Within PBEsol on HSE06 geometries, the (As(N)–F(i)) defect complex in wurtzite GaN (charge 0, spin 1/2, about Cs symmetry, nucleus: Ga with 4 N at 1.93 to 1.95 Å, 4.5 Å from the atom with the most spin, mean of 2 alike) (remark: this charge is never the stable one; rough, as it's sensitive to the k-mesh; the isotropic part lacks core polarization) is found to have an isotropic ⁶⁹Ga hyperfine coupling a of -4.80 MHz and an axial ⁶⁹Ga hyperfine coupling b (A∥ = a + 2b) of 2.30 MHz.